DFT results

Ruddlesden-Popper Sr2TiO4 (stress-free) was studied in r2SCAN+rVV10 (remark: not checked against measurements), where its energy relative to 1 perovskite SrTiO3 + 1 rock-salt SrO equals -187.3 meV per formula unit.